- Al3Au2In in P-4m2, #115: SOGGA mean density of states in a window of roughly ±0.2 eV centred on EF 0.286 states/eV per atom